Simulation summary

[r2SCAN] Sc8NSe3S3 (R-3m): n(S 3p) per atom summed over filled states = 4.7, EF-referenced center of mass of the occupied S 3p partial DOS = -5.69 eV
[HSE06] monoclinic Mn₃O₂F₄ (C2/m): calculated band gap = 2.2 eV
[r2SCAN] hexagonal V₃WS₆ (P6₃22): calculated smallest valence-to-conduction band separation at the same k-point = 0.09 eV, calculated SOC-corrected band gap = 0.09 eV
[r2SCAN] tetragonal CaCu₂AlS₄ (I4̄2m): V/N = 19 Å^3/atom